Q: What does DFT-r2SCAN give for Zr2NiIr (Pmn2_1)?
A: The reflectance at 450 nm is 50 %, the reflectance at 550 nm is 56 %, the reflectance at 633 nm is 56 % and the reflectance at 650 nm is 56 %.

Q: What does DFT-r2SCAN give for Y2Ir3CuP4 (P-4m2)?
A: The reflectance at 450 nm is 38 %, the reflectance at 550 nm is 35 %, the reflectance at 633 nm is 41 % and the reflectance at 650 nm is 43 %.

Task: estimate the DFT-r2SCAN result for TiCo4Rh (F-43m).
Answer: reflectance at 450 nm 55 %, reflectance at 550 nm 55 %, reflectance at 633 nm 62 % and reflectance at 650 nm 62 %

Task: estimate the DFT-r2SCAN result for V2W6Al (C2/m).
Answer: reflectance at 450 nm 54 %, reflectance at 550 nm 58 %, reflectance at 633 nm 59 % and reflectance at 650 nm 59 %